InGaAl4As4P2 [Cm] / LDA / calculated band gap 1.12 eV